DFT results

According to DFT-r2SCAN, CuIrO₆Ta in No. 102 has a sizes of spin moments (with spin-orbit coupling, Cu) of 0.75 μB and a sizes of spin moments (with spin-orbit coupling, Ir) of 0.55 μB.

At the r2SCAN+rVV10 shifted to the HSE06 gap level, CeCl2F2 in Cmmm shows a refractive index at 589 nm (along a) of 2.90, a refractive index at 589 nm (along b) of 2.32 and a refractive index at 589 nm (along c) of 2.02.